LAK run on monoclinic HfSnPt2S8 in C2/c, #15 (remark: doubtful) finished: electron effective mass m* = 0.47 m0